First-principles data

one adsorbed Cu atom at a step along the close-packed direction of Cu(100) with an alternating Cu–Zn edge | transition-state theory on r2SCAN+rVV10 (remark: this method missed its lab check on barriers; the added element's arrangement is assumed) | hop frequency per pathway on the terrace at 25 °C 100 s⁻¹ | hop frequency per pathway on the terrace at 100 °C 13000 s⁻¹ | hop frequency per pathway on the terrace at 250 °C 3.5e+06 s⁻¹ | hop frequency per pathway on the terrace at 400 °C 7.7e+07 s⁻¹
single adatom of Ru at a step of type A (square microfacet) on Ru(0001), its edge row having Al in every third site | transition-state theory on r2SCAN+rVV10 with PBEsol's prefactor (remark: this method missed its lab check on barriers; the slab's magnetism may be an artefact; the added element's arrangement is assumed) | hop frequency per pathway on the terrace at 25 °C 1900 s⁻¹ | hop frequency per pathway on the terrace at 100 °C 140000 s⁻¹ | hop frequency per pathway on the terrace at 250 °C 1.8e+07 s⁻¹ | hop frequency per pathway on the terrace at 400 °C 2.7e+08 s⁻¹